Simulation summary

At the DFT (r2SCAN) level, diffusion of the As interstitial or interstitialcy along the Σ5 (210)[001] symmetric tilt grain boundary in diamond-cubic Si (charge state q = 0) (remark: not checked against measurements) shows a segregation energy with respect to the identical defect in bulk silicon (negative = favourable) of -1.77 eV.